{"formula": "amorphous InGaZnO4 of low density (5.53 g/cm³)", "case": "O atom (bonded to 1 In and 3 Zn at 1.93 to 2.11 Å), defect-free, quenched sample 4", "xc": "LAK on r2SCAN geometries", "remark": "such values missed their lab check; a learned potential made the glass", "quadrupole coupling C_Q of ¹⁷O [MHz]": 1.95}